DFT results

Compound & System & Method & Remark & Bader charge of the reacting W atom at the transition state [e] & Bader charge of the reacting C atom at the transition state [e] & Bader charge of the reacting H atom at the transition state [e] \\
\hline
clean W(110) surface & reaction Hf(NMe2)4 → C8H23HfN4* + H* (by C-H scission; Hf(NMe2)4 = tetrakis(dimethylamido)hafnium) at a full inhibitor layer of HCOOH (bound by HCOOH → CHO2* + ½ H2; 7.4 per nm²), slab cell with a surface area of 1.48 nm² & r2SCAN+rVV10 & the inhibitors move aside, over an unknown barrier & 0.15 & 0.56 & -0.20 \\